Computed values

At the HSE06-D3(BJ)//r2SCAN+rVV10 level, the etch step (*O)3SiBr + HF(g) + H2O(g) → (*O)2SiBrF + *OH + H2O(g) (HF breaking the Si-O back bond, with H2O as the proton's relay) on α-cristobalite SiO2(101) with 4.9 single silanols per nm² (1.63 nm² cell) shows a computed gap of the thin slab with its surface states (before the step) of 7.19 eV, a highest occupied level of the slab (before the step, relative to vacuum) of -8.63 eV, a lowest unoccupied level of the slab (before the step, relative to vacuum) of -1.44 eV, a computed gap of the thin slab with its surface states (after the step, with any gaseous product gone) of 7.30 eV, a highest occupied level of the slab (after the step, with any gaseous product gone, relative to vacuum) of -8.67 eV and a lowest unoccupied level of the slab (after the step, with any gaseous product gone, relative to vacuum) of -1.36 eV.
According to HSE06-D3(BJ)//r2SCAN+rVV10, the reaction GeH3Cl(g) → GeH3* + Cl* (dissociative adsorption) at the two atoms of one dimer (bare Si and bare Si) on otherwise H-covered Si(001)-2×1 (2.36 nm² cell) (remark: its k-points omit Γ, so the gap may be too wide) has a computed gap of the thin slab with its surface states (before the step) of 1.56 eV, a highest occupied level of the slab (before the step, relative to vacuum) of -5.34 eV, a lowest unoccupied level of the slab (before the step, relative to vacuum) of -3.78 eV, a computed gap of the thin slab with its surface states (at the transition state) of 2.03 eV and a computed gap of the thin slab with its surface states (with the products adsorbed) of 2.40 eV.
At the r2SCAN+rVV10 level, the etch step (*N)2SiF2 + HF(g) → (*N)SiF3 + *NH (HF breaking the Si-N back bond; once the site has reacted with 1 HF; the site also has a dative bond to *NH2) on β-Si3N4(0001) with 6.0 F and 6.0 NH per nm² (1.50 nm² cell) (remark: one edge is a state of the slab's back; other bonds change too) shows a computed gap of the thin slab with its surface states (with the products adsorbed) of 4.63 eV.